Al5Fe4W [P4/mmm]
functional: r2SCAN
bulk modulus B: 151 GPa

FeBaSi4O10 [P2_12_12]
functional: r2SCAN+U
bulk modulus B: 57 GPa
observed: FeBaSi4O10 (gillespite I (tetragonal), P4/ncc): bulk modulus = 62 GPa (single crystal, isothermal, static compression)

GdRh5 [P6/mmm]
functional: r2SCAN
bulk modulus B: 196 GPa

Pt4Sr5 [Pnma]
functional: r2SCAN
bulk modulus B: 41 GPa

BaNiSe2O8 [R-3]
functional: r2SCAN+U
bulk modulus B: 55 GPa

beta-Be17Ti2
functional: r2SCAN
bulk modulus B: 130 GPa

Ca2Ni4SnSi [P-3m1]
functional: r2SCAN
bulk modulus B: 76 GPa

CuRh2Ca2Si3 [Amm2]
functional: r2SCAN
bulk modulus B: 113 GPa

Zr2PdAs2 [P63/mmc]
functional: r2SCAN
bulk modulus B: 140 GPa

Al4CuIrBa2 [Amm2]
functional: r2SCAN
bulk modulus B: 55 GPa

C16H20FeN14S2 [P-1]
functional: r2SCAN+rVV10
bulk modulus B: 19 GPa

Mn11TiZr [Cm]
functional: r2SCAN
bulk modulus B: 73 GPa

Ge2Sb2Se5 [P-3m1]
functional: r2SCAN+rVV10
bulk modulus B: 42 GPa

NiLuGe [Pnma]
functional: r2SCAN
bulk modulus B: 124 GPa

zircon-type scandium phosphate
functional: r2SCAN
bulk modulus B: 171 GPa

Mn3MgCu2O8 [P4_332]
functional: r2SCAN+U
bulk modulus B: 168 GPa